{"compound": "LaPtAgAl2", "space_group": "P4/nmm", "method": "DFT-r2SCAN", "main component V_zz of the EFG tensor at La [×10²¹ V/m²]": 9.60, "η of the EFG at La": 0.00, "La quadrupolar coupling constant C_Q (absolute value) [MHz]": 47.8, "highest La NQR frequency [MHz]": 10.3, "main component V_zz of the EFG tensor at Ag [×10²¹ V/m²]": -1.85, "η of the EFG at Ag": 0.00}